First-principles data

HSE06+rVV10 on r2SCAN+rVV10 geometries gives one Au atom on a free-standing octahedral (1T) ZrS2 monolayer missing one S atom from its upper face (remark: the same calculation in r2SCAN+rVV10 missed its lab check) an energy difference between the penetration transition state and an adatom on the pristine sheet, positive if the transition state is higher of 0.09 eV.